Computed values

We ran HSE06 (relaxed in HSE06) on interstitial H in amorphous In-W-Zn oxide (In:W:Zn = 3:1:2) (mean over samples) (remark: a learned potential made the glass; the activation energy is too high, to judge by measurements on In-Ga-Zn oxides) and found that its percolation barrier for migration, referenced to the deepest site, charge +1 is 1.28 eV.

When H_i in a-Sn-Zn-O (Sn:Zn = 1:2) (sample #3, 154 atoms) is calculated with HISS (remark: a learned potential made the glass; the activation energy is too high, to judge by measurements on In-Ga-Zn oxides), the percolation barrier for migration, referenced to the deepest site, charge +1 is 1.48 eV.

We ran HSE06 (relaxed in HSE06) on H_i in a-In-Ti-O (In:Ti = 5:1) (sample-averaged value) (remark: a learned potential made the glass; the activation energy is too high, to judge by measurements on In-Ga-Zn oxides) and found that its percolation barrier for migration, referenced to the deepest site, charge +1 is 1.37 eV.

When H_i in a-Sn-Zn-O (Sn:Zn = 1:1) (sample #5, 155 atoms) is calculated with DD-PBE0 (remark: a learned potential made the glass; the activation energy is too high, to judge by measurements on In-Ga-Zn oxides), the percolation barrier for migration, referenced to the deepest site, charge +1 is 1.26 eV.

When H_i in a-In-Mg-O (In:Mg = 5:1) (sample-averaged value) is calculated with DFT-r2SCAN (remark: a learned potential made the glass; the activation energy is too high, to judge by measurements on In-Ga-Zn oxides), the percolation barrier for migration, referenced to the deepest site, charge +1 is 1.28 eV.